Simulation summary

β-Ga2O3 (C2/m) with Ge on 8.33% of the Ga sites (3.2×10²¹ cm⁻³), periodic array of neutral dopants, site beside 4 O, at the undoped r2SCAN lattice, site symmetry m, no spin-orbit coupling by TASK on r2SCAN geometries (remark: the same calculation in HSE06 missed its lab check; another form is close in energy, and other methods may prefer it) → calculated ΔE_g on doping (host-like band edges) -0.400 eV
α-quartz SiO2(0001) with 9.7 geminal silanols per nm², then modified (OH replaced by Cl: 0.7 per nm²), recoil ejection of Cl from the surface, outward normal impulse on an outermost chlorine atom bound to 1 surface silicon atom, 1.44 nm² simulation cell at 0 K by r2SCAN molecular dynamics (remark: not checked against measurements) → threshold recoil energy E_th 6.12 eV, ratio of threshold recoil energy to frozen-atom removal energy 1.21
R-stacked bilayer H-MoTe₂ in the AbA BcB configuration, out-of-plane pressure of 8 GPa, stacking labeled bottom to top, anions in uppercase by HSE06 on r2SCAN+rVV10 geometries (remark: not checked against measurements) → energy difference between the two topmost valence bands at K 186 meV, V_top − V_bottom (mean electrostatic potential at each layer's atoms) -135.2 mV
α-Al2O3 (space group R-3c), Be on Al's site, with the pure elements as reservoirs by r2SCAN with HSE06 band edges (remark: not checked against measurements) → defect formation energy E^f for a mid-gap Fermi level 1.91 eV, energetically most favorable charge state, Fermi level halfway between VBM and CBM -1 e
amorphous InGaZnO4, O atom (bonded to 1 In and 2 Ga at 1.84 to 2.16 Å), defect-free, quenched sample 6 by HSE06 on r2SCAN geometries (remark: such values missed their lab check; a learned potential made the glass) → electric quadrupole coupling constant C_Q of the O-17 nucleus 4.08 MHz
HfO2 (space group Pca21), vacancy of O next to a vacancy of O, in its lowest form at each charge by HSE06 (remark: not checked against measurements) → lowest principal value of the defect elastic dipole, q = -4, Fermi energy at the valence-band maximum (expansion positive) -5.7 eV, P_2 (principal elastic dipole components ordered P_1 ≤ P_2 ≤ P_3, positive = expansive), q = -4, E_F = E_VBM 14.8 eV, highest elastic dipole principal value for the defect with charge -4, Fermi level at the top of the valence band (expansion positive) 16.0 eV
Cl on O's site in amorphous In-Ga-Zn oxide (In:Ga:Zn = 1:3:6), at an O site originally bonded to Ga at 1.85 Å, Zn at 1.96 Å, Zn at 2.05 Å, In at 2.63 Å, Fermi level at the conduction band minimum, against ½Cl2 and ½O2 by HSE06 (relaxed in HSE06) (remark: a learned potential made the glass; not checked against measurements; one site in one model) → defect formation energy, q = +1 1.92 eV, defect formation energy, q = -1 3.21 eV
the reaction SiHCl3* → SiCl3* + H* on Co/Si-terminated CoSi(100) precovered with 7.7 O per nm², 1.17 nm² cell by harmonic transition-state theory on r2SCAN+rVV10//rev-vdW-DF2 (remark: the same calculation in rev-vdW-DF2 missed its lab check on clean surfaces' barriers; the surface itself rearranges; the energy of spin polarization is rev-vdW-DF2's; the layer rearranges into a lower form than its reference; an adsorbed state may be short-lived; the layer has a lower arrangement that the search missed; counts from the reactant's rearranged layer; the barrier may be too low, as DFT didn't follow the whole path; the slab's lower magnetic state isn't used) → base-10 logarithm of the per-site reverse rate constant in s⁻¹ at 300 °C and unit coverages -3.3